Calculated properties

| compound | space group | method | E$_{f}$ [eV per atom] |
|---|---|---|---|
| Ca1 Cu1 F4 | I4/mcm, #140 | r²SCAN | -3.06 |
| N64 Ta63 Y1 | Fm-3m, #225 | PBEsol | -1.06 |
| Cs1 Sb2 Se4 | P-1, #2 | r2SCAN+rVV10 | -0.61 |
| Hg1 Te3 Zn2 | Imm2, #44 | r2SCAN+rVV10 | -0.41 |
| Hf1 O5 Te1 | Cc, #9 | r2SCAN+rVV10 | -2.17 |
| Ca1 O1 Zr3 | Cmcm, #63 | r²SCAN | -0.96 |
| O6 Sr1 W2 | C2/m, #12 | r2SCAN+U | -2.47 |
| Al15 Ga1 Mg24 N32 | P1, #1 | r2SCANh | -1.12 |
| LiMg6CrO8 | Fm-3m | HSE06 | -2.69 |
| B2 Ca2 Fe1 Ir5 | P4/mbm, #127 | r²SCAN | -0.48 |
| Al1 Cu1 O2 | R-3m, #166 | r²SCAN | -2.02 |
| Hg2Ge2Sb3P | C2 | r2SCAN+rVV10 | 0.09 |
| C1 Cd1 N2 | R-3m, #166 | r²SCAN | -0.02 |
| Cd2 Mg1 Te4 Zn1 | I-4, #82 | HSEsol | -0.66 |
| Ba3 O4 Zn1 | I4/mcm, #140 | r2SCAN+rVV10 | -2.44 |
| Ag1 Cu1 Sn1 Te4 Zn1 | I-4, #82 | r2SCAN+rVV10 | -0.24 |